Ga4PAsSb2 (Cm), (010)-oriented surface, 6.2 Å slab; DFT-PBEsol; mean nearest-neighbour (NN) spacing: 2.449 Å; film thickness measured between the outermost atomic centers: 4.819 Å; minimum nearest-neighbour distance: 2.321 Å
TiWAl (Fmm2), (001)-oriented surface, 7.0 Å slab; WC; E_vac − EF: 4.30 eV
ferroelectric sodium nitrite, (010)-oriented surface, 11.0 Å slab; DFT-PBE; theoretical lowest direct band-gap energy E_dir: 2.054 eV; vs measured: bulk NaNO2 (Imm2): optical gap = 3.14 eV (293 K)
FeCo2Pt3 (P4/mmm), (110)-oriented surface, 7.5 Å slab; MACE-MPA-0 (machine-learned potential); surface energy per unit area: 2.04 J/m²